DFT results

At the r2SCAN level, YAuO2 in P63/mmc shows a volume of 16.5 Å³ per atom.
According to r2SCAN, YbZrO3 in R3c has a volume of 13.3 Å³ per atom.
According to r²SCAN+rVV10, KSnBi in P63mc has a volume of 37.8 Å³ per atom.
At the r2SCAN level, ZrBeZn in P63mc shows a volume of 15.3 Å³ per atom.